Simulation summary

Compound	Space group	System	Method	Result
Sr2ZnO2Br2	C2/m	+1% biaxial strain in the (100) plane	MACE-MPA-0 (machine-learned potential)	strain energy per atom 0.882 meV per atom; mean in-plane stress (negative in compression) 0.617 GPa
La3AuS6	P-1, #2	under biaxial strain of -2.4% in the (001) plane	DFT (PBEsol)	strain energy per atom 8.894 meV per atom; mean in-plane stress (negative in compression) -2.399 GPa
BaCaIn2Al2Te8	P422, #89	under biaxial strain of -3% in the (001) plane	OFR2	strain energy per atom 12.05 meV per atom; mean in-plane stress (negative in compression) -1.834 GPa
beta-Cu2HgI4	I-42m, #121	uniaxial [001] strain of -3%	DFT (PBEsol)	strain energy per atom 1.417 meV per atom; uniaxial stress (tension positive) -0.469 GPa